First-principles data

BaCaPb (Pnma), at 2 GPa
functional: r²SCAN
calculated minimum direct energy gap: 0.499 eV

tetragonal Pb2HFBr2 (P-4m2)
functional: HSE06
calculated minimum direct energy gap: 3.398 eV
hole effective mass mh* harmonically averaged over directions: 0.581 mₑ

HgTlN3O6 (R3)
functional: HSE06
calculated minimum direct energy gap: 3.660 eV

triclinic Ag2CuPO4 (P1), +1.6% [001] uniaxial strain
functional: HSE06
calculated minimum direct energy gap: 2.274 eV
hole effective mass mh* harmonically averaged over directions: 2.491 mₑ

Ca2LaNbO6 (C2/m), on the lattice of Sr2LaNbO6
functional: HSE06
calculated minimum direct energy gap: 4.647 eV

stibnite Sb2S3 (Pnma)
functional: CAM-B3LYP
calculated minimum direct energy gap: 4.227 eV
median photon energy of the optical transitions: 6.311 eV
experiment: smallest direct gap = 1.72 eV (single crystal, optical absorption)

cubic NaSrHgBi (F-43m), (001)-plane biaxial strain: -4.5%
functional: HSE03
calculated minimum direct energy gap: 0.386 eV
hole effective mass mh* harmonically averaged over directions: 0.140 mₑ

XeF4 (I4/m), at 2 GPa
functional: GW (G0W0 from PBEsol)
calculated minimum direct energy gap: 7.028 eV